(101)-oriented alpha-cristobalite SiO$_2$ with 4.9 Q3 Si-OH surface sites per nm², band of the Si-O stretch of O bonded to Hf and Si (mixed with the Hf-O stretch of O bonded to Hf and Si; one mode per cell) at the reacting site after the step O-HfI3* + H2S → O-HfI2(SH)* + HI (earlier: HfI4 binds at O-H and loses I as HI), cell covering 1.6 square nanometres; rev-vdW-DF2 (remark: such values missed their lab check in r2SCAN+rVV10; the product may have lower forms); harmonic normal-mode frequency: 996 cm⁻¹